Computed values

hybrid DFT (HSE06) gives Zn3ZrHfSc [No. 139] a calculated VBM–CBM gap of 0.00 eV.
MS0 gives the (100) surface of SrZn2Sn2 [P21/m] (18.7 Å film) a calculated VBM–CBM gap of 0.00 eV.
hybrid DFT (HSE06) gives a (010) film of Hf2ZnSi (about 9 Å thick (on the ordered crystal's own axes), with Ga for the outermost Zn) a calculated VBM–CBM gap of 0.00 eV.
hybrid DFT (HSE06) gives a (100) film of chromium diphosphide (CrP2) (thickness ~7 Å, Mo replacing the outermost Cr atoms) a calculated VBM–CBM gap of 0.00 eV.